* CrSnTe2 (R-3m): r2SCAN+rVV10 rigidity modulus 30 GPa, Young's modulus (Y) 76 GPa
* In2MgTe4 (P-42m, #111): GGA-PBEsol rigidity modulus 14 GPa, Young's modulus (Y) 35 GPa
* Ca14NaB5N15 (P4/m, #83): r²SCAN rigidity modulus 28 GPa, Young's modulus (Y) 75 GPa
* alpha-MoO3 (Pnma): r2SCAN+rVV10 rigidity modulus 49 GPa, Young's modulus (Y) 116 GPa